- methyl-functionalized amorphous SiO2 (model of SiOCH) with 2.8 Si-CH3/nm² and 1.4 OH/nm², reaction O-H* + B2H6 → O-BH2* + BH3* + H2 (with further changes of bonds), 1.45 nm² cell, gas at 10 Pa: transition-state theory on ωB97M-V//r2SCAN+rVV10 (remark: r2SCAN+rVV10 missed its lab check on sticking probabilities; one patch of a glass that a learned potential made; other bonds change too; the slab may have a lower form) Arrhenius Ea of the reaction from the adsorbed state at 250 °C 1.13 eV, log k (base 10, k in s⁻¹) for the surface reaction from the adsorbed state at 250 °C 0.8, log10 of the back-reaction rate constant in s⁻¹ at 250 °C 3.3, log10 of the reactive sticking coefficient at 250 °C -10.7